Simulation summary

compound & space group & functional & result \\
\hline
Pt$_{3}$Rh & P6$_{3}$/mmc & PBEsol & ρ(300 K) 23.0 μΩ·cm \\
AgCuTlInSe$_{4}$ & I-4 & PET-OMat-S (machine-learned potential) & aggregate shear-wave velocity V$_{S}$ 1.647 km s⁻¹; Debye characteristic temperature from elastic data 181.9 K \\